BiSbSeTe₂ (P2/m, no. 10), 2D slab, 2 layers | r2SCAN+D3(BJ) | cleavage energy 0.32 J/m²
(111) MgZr₃ surface (Pm-3m, no. 221), 10.2 Å film | PBE | workfunction 4.01 eV